DFT results

According to r2SCAN+rVV10, a Cl atom (in BCl; bonded to B; accepting an H bond from O) of the adsorbed product of the step O-H* + O-BCl2* → (O)2BCl* + HCl (earlier: BCl3 binds at O-H and loses Cl as HCl) on α-cristobalite SiO2(101) with 4.9 single silanols per nm² (coverage 0.61 per nm²) (remark: the product may have lower forms) has a r(Cl-B) of 1.79 angstrom, a H···A distance as acceptor A in O–H···A of 2.52 angstrom and a height z (z = 0 at the top heavy atom of the adsorbate-free surface) of 1.9 angstrom. At the r2SCAN meta-GGA level, an O atom (bonded to 2 In and 1 Ga; 2.91 Å from the defect) at an O vacancy holding one H (charge +1; as H on metal; the missing O was bonded to 2 In and 1 Ga; nearest metals Ga at 1.8 Å, In at 2.2 Å, In at 2.3 Å, In at 3.6 Å and Ga at 3.7 Å) in amorphous InGaZnO_x (In/Ga/Zn molar ratio 3/2/1) (remark: not checked against measurements; a learned potential made the glass; without the cell's charged background, about 0.2 eV higher per unit of positive charge; with the core hole its sign may differ) shows an initial-state contribution to the O 1s binding energy shift from the average over O atoms in the defect-free film of -0.18 eV and an initial-state O 1s core-level binding energy shift relative to the same atom in the defect-free structure of 0.15 eV. According to r2SCAN molecular dynamics, the recoil ejection of Zn from the surface of amorphous InGaZnO4 with surface OH, after rearrangement (kick along the outward normal to the Zn atom, which has 4 Zn-O bonds to the surface and lies 1.66 Å below the highest atom, 1.16 nm² cell at 0 K) (remark: not checked against measurements; a learned potential made the glass) has an estimated outward kinetic energy E_k retained by ZnO(OH) after ejection by a recoil of 14.99 eV of 1.21 eV. According to harmonic transition-state theory on RPBE//rev-vdW-DF2, the reaction Rh(EtCp)(cod)* + H* → Rh(cod)* + EtCpH* on Rh(100) (EtCpH: 1-ethylcyclopentadiene, cod: 1,5-cyclooctadiene) (remark: the program warned about an electronic state; only an estimate, as no saddle converged) has a base-10 logarithm of the per-site reverse rate constant in s⁻¹ at 300 °C and unit coverages of -7.1.